DFT results

When Co3FeS8 (space group R-3) (biaxially strained by +1% in the (0001) plane) is calculated with PBE, the lattice strain perpendicular to the (0001) planes is -0.674 %. When AlAs6GaIn4 (space group P3m1) (biaxially strained by +2.4% in the (0001) plane) is calculated with LDA, the lattice strain perpendicular to the (0001) planes is -1.499 %. When Mo3ReS4Se4 (space group P-6m2) (-1% biaxial strain in the (0001) plane) is calculated with PBE+D3(BJ), the lattice strain perpendicular to the (0001) planes is 0.400 %. When GeSSr3 (space group P3m1) (biaxially strained by +2% in the (0001) plane) is calculated with PBEsol, the lattice strain perpendicular to the (0001) planes is 0.388 %. We ran PBE on GeMg2O6Sn (space group R3) (biaxially strained by -0.5% in the (0001) plane) and found that its lattice strain perpendicular to the (0001) planes is 0.303 %. We ran PBEsol on SSe4Zn5 (space group R3m) (biaxially strained by +0.5% in the (0001) plane) and found that its lattice strain perpendicular to the (0001) planes is -0.325 %. We ran PBEsol on AlGaInP3 (space group P3m1) (biaxially strained by -2% in the (0001) plane) and found that its lattice strain perpendicular to the (0001) planes is 1.112 %. We ran r²SCAN+D3(BJ) on 1T-Se2Ti (biaxially strained by -1% in the (0001) plane) and found that its lattice strain perpendicular to the (0001) planes is 0.621 %. When β-GaSe (space group P63/mmc) (+0.8% biaxial strain in the (0001) plane) is calculated with PBE+D3(BJ), the lattice strain perpendicular to the (0001) planes is -0.453 %. We ran PBEsol on PtNiTe2 (space group R3m) (+1.6% biaxial strain in the (0001) plane) and found that its lattice strain perpendicular to the (0001) planes is -1.992 %. We ran r²SCAN+rVV10 on brucite-type CoH2O2 (biaxially strained by -1.5% in the (0001) plane) and found that its lattice strain perpendicular to the (0001) planes is 1.346 %. We ran PBE+D3(BJ) on VSnSe4 (space group P-3m1) (+2.25% biaxial strain in the (0001) plane) and found that its lattice strain perpendicular to the (0001) planes is -2.391 %. We ran rev-vdW-DF2 on Cd2PI (space group P3m1) (-1.6% biaxial strain in the (0001) plane) and found that its lattice strain perpendicular to the (0001) planes is 0.856 %. We ran r²SCAN+D3(BJ) on HgPbTe2 (space group R3m) (biaxially strained by +1.2% in the (0001) plane) and found that its lattice strain perpendicular to the (0001) planes is -1.133 %. When breithauptite (NiSb) (space group P6_3/mmc) (biaxially strained by -1.5% in the (0001) plane) is calculated with PBE, the lattice strain perpendicular to the (0001) planes is 1.293 %. When Co2NiSi6 (space group P-3m1) (biaxially strained by -2.4% in the (0001) plane) is calculated with PBEsol, the lattice strain perpendicular to the (0001) planes is 2.104 %. We ran PBEsol on AlGa2N3 (space group P3m1) (biaxially strained by +2% in the (0001) plane) and found that its lattice strain perpendicular to the (0001) planes is -0.813 %. When Au2In6Sn (space group P-3m1) (-1.2% biaxial strain in the (0001) plane) is calculated with r2SCAN, the lattice strain perpendicular to the (0001) planes is 0.932 %. We ran PBEsol on Ge3N8Si3 (space group R3) (biaxially strained by -3% in the (0001) plane) and found that its lattice strain perpendicular to the (0001) planes is 1.612 %. We ran PBEsol on AsClLaRb (space group R3m) (biaxially strained by -1% in the (0001) plane) and found that its lattice strain perpendicular to the (0001) planes is 0.886 %. When Mo3SeTe7W (space group P3m1) (biaxially strained by -0.75% in the (0001) plane) is calculated with r²SCAN+rVV10, the lattice strain perpendicular to the (0001) planes is 0.379 %. When HfZrSnS6 (space group P3m1) (+2% biaxial strain in the (0001) plane) is calculated with PBE+D3(BJ), the lattice strain perpendicular to the (0001) planes is -1.067 %. We ran PBEsol on RbBe2BO3F2 (space group R32) (-2.4% biaxial strain in the (0001) plane) and found that its lattice strain perpendicular to the (0001) planes is 2.995 %. We ran r2SCAN on C3NbTaW (space group P3m1) (biaxially strained by -1% in the (0001) plane) and found that its lattice strain perpendicular to the (0001) planes is 0.857 %. When N4Ti3Zr (space group R-3m) (biaxially strained by -1.5% in the (0001) plane) is calculated with PBE, the lattice strain perpendicular to the (0001) planes is 1.137 %. When Al4As3Sb (space group R3m) (biaxially strained by -2% in the (0001) plane) is calculated with PBE, the lattice strain perpendicular to the (0001) planes is 1.014 %. When CoNi3Si8 (space group R-3m) (biaxially strained by +0.5% in the (0001) plane) is calculated with PBE, the lattice strain perpendicular to the (0001) planes is -0.326 %. When Li2TaNbO6 (space group R-3) (+2% biaxial strain in the (0001) plane) is calculated with PBE, the lattice strain perpendicular to the (0001) planes is -1.359 %. When AgAl2Ni (space group R3m) (biaxially strained by -1.5% in the (0001) plane) is calculated with PBE, the lattice strain perpendicular to the (0001) planes is 0.977 %. We ran PBEsol on C3Hf3Mo2N3W (space group P31m) (biaxially strained by +2% in the (0001) plane) and found that its lattice strain perpendicular to the (0001) planes is -0.576 %. When Co10CuNi (space group P3m1) (biaxially strained by -0.8% in the (0001) plane) is calculated with PBE, the lattice strain perpendicular to the (0001) planes is 0.438 %. When h-BN (biaxially strained by -4.5% in the (0001) plane) is calculated with rev-vdW-DF2, the lattice strain perpendicular to the (0001) planes is -0.810 %.